With DFT-PBEsol, we obtain for ZrNbTiN$_{3}$ in P6$_{3}$22, hexagonal an enthalpy of formation of -1.40 eV atom⁻¹. Calculations on Na$_{3}$VO$_{4}$ (trisodium vanadate) in P$\bar{4}$3m, cubic with PET-OMat-S (machine-learned potential) yield a shear modulus (VRH average) of 23.62 GPa, a polycrystalline Young's modulus (Hill) of 60.97 GPa, a single-crystal elastic constant C11 of 75.20 GPa, a single-crystal elastic constant C12 of 35.11 GPa, a single-crystal elastic constant C44 of 26.36 GPa and an isotropic Poisson ratio (VRH) of 0.290.